First-principles data

The S<sub>O</sub>–Ta<sub>Hf</sub> pair in monoclinic hafnium dioxide [No. 14] (charge 0, spin 1/2, on the O site with 3 Hf at a mean 2.08 Å, about C1 symmetry, nucleus: Hf with 7 O at 2.04 to 2.23 Å, 3.49 Å from the atom with the most spin) was studied in r²SCAN on HSE06 geometries (remark: hardly checked against measurements for such a metal; the isotropic part lacks core polarization), where its ¹⁷⁷Hf Fermi contact hyperfine interaction equals 12.0 MHz and its ¹⁷⁷Hf anisotropic hyperfine parameter b (A∥ = a + 2b) equals -0.42 MHz.

The Ta<sub>Hf</sub>–H<sub>i</sub> pair in HZO [No. 7] (polar orthorhombic phase, Hf and Zr in alternate (001) planes, charge +1, spin 1/2, about C1 symmetry, nucleus: Hf with 7 O at 2.08 to 2.21 Å and 1 H at 2.44 Å, 3.85 Å from the atom with the most spin) was studied in hybrid DFT (HSE06) (remark: hardly checked against measurements for such a metal; this charge is never the stable one; the isotropic part lacks core polarization), where its ¹⁷⁷Hf Fermi contact hyperfine interaction equals 3.77 MHz and its ¹⁷⁷Hf anisotropic hyperfine parameter b (A∥ = a + 2b) equals 0.39 MHz.